Computed values

| Compound | Space group | System | Theory | Remark | Result |
|---|---|---|---|---|---|
| hexagonal ruthenium | P63/mmc | defect pair of interstitial nitrogen and off-center fluorine substituting for ruthenium, 96-site supercell, F–N distance 2.47 Å, no shared host neighbors, F coordinated by 3 Ru and N by 5 Ru | PBEsol on rescaled r2SCAN geometries | not checked against measurements; may include binding to the vacancy beside F; the interaction reaches far, so further shells and periodic images may matter | binding energy (positive if they attract) 1.197 eV |
| cubic copper | Fm-3m | substitutional Co-F pair (both on Cu sites), 108-site supercell, r = 4.61 Å, lattice-site spacing 4.37 Å, no neighbours of the host in common | PBEsol on rescaled r2SCAN geometries | the same calculation in r2SCAN missed its lab check on indium's pairs in Cu and Ag | binding energy (positive if they attract) 0.022 eV |
| Rh | Fm-3m | Ti-H pair (Ti on Rh's site and interstitial H), 108-site supercell, 1.90 Å apart, sharing 3 host neighbours, H beside 3 Rh | PBEsol on rescaled r2SCAN geometries | not checked against measurements | binding energy (positive if they attract) -0.314 eV |
| one F atom on free-standing graphene with a six-atom hole (one ring) whose 6 rim atoms are replaced by N | - | - | HSE06-D3(BJ) on r2SCAN+rVV10 geometries | barely checked against measurements | binding energy (at its deepest site, against the free atom, positive if bound) 1.34 eV; energy relative to ½ F2 (at its deepest site) -0.58 eV; energy relative to an adatom on the pristine sheet (at its deepest site) -0.10 eV |